Formula	Space group	Case	Method	Result
Sr4SbTe3	Pm-3m, #221	point defect Sn(Sb), 1-in-4 replacement	r2SCAN meta-GGA	substitutional energy 1.29 eV
Ba2SrWO6	C2/m	Se substituting for O (5-fold site), 1 in 24	DFT (PBEsol)	substitutional energy 3.73 eV
ordered In0.5Ga0.5N	-	(100)-oriented slab, film thickness ca. 8 Å, Miller–Bravais indices {11-20} in the hexagonal parent, Sc substitution at the outermost In positions	r2SCAN meta-GGA	valence band maximum below the vacuum level 4.61 eV
MoWP2Sb2	Cm, #8	point defect Te(Sb) (next to 1 Mo, 1 P and 2 W), 25% Te doping	rev-vdW-DF2	mean density of states in a window of roughly ±0.4 eV centred on E_F 0.377 states/eV per atom